First-principles data

r2SCAN meta-GGA run on Ti3AlB4 [Pmmm], In substituting for Al, 1 in 4 finished: substitution energy E_sub = 1.05 eV
r2SCAN+rVV10 run on Hf3 S7 Se3 Sn2 [No. 156], Sb dopant on a Se site (Sb_Se) (site 3 of 3), 1/9 substitution (remark: doubtful: it includes the strain energy of another functional's geometry) finished: substitution energy E_sub = 1.89 eV
GGA-PBEsol run on Mn2 Pd4 Sb1 Sn1 [No. 166], Pb dopant on a Sb site (Pb_Sb), 1/4 substitution finished: substitution energy E_sub = 0.59 eV
mBEEF run on WRuB4 [P-6m2], V substituting for W, 1 in 4 (remark: doubtful: it includes the strain energy of another functional's geometry) finished: substitution energy E_sub = -0.09 eV
r2SCAN+SOC run on As1 Cu3 S4 [No. 215], Zn dopant on an As site (Zn_As), 1/8 substitution finished: substitution energy E_sub = -1.29 eV
vdW-DF-cx run on I3 Sb1 Zn3 [No. 6], Bi dopant on a Sb site (Bi_Sb), 1/4 substitution (remark: doubtful: it includes the strain energy of another functional's geometry) finished: substitution energy E_sub = 0.55 eV
PET-MAD-S 1.6 (machine-learned potential) run on Ga1 Sb3 Zr2 [No. 115], Pb dopant on a Ga site (Pb_Ga), 1/4 substitution finished: substitution energy E_sub = 0.95 eV
GGA-PBEsol run on Hf3 Si2 [No. 127], Co dopant on a Si site (Co_Si), 1/12 substitution finished: substitution energy E_sub = 1.88 eV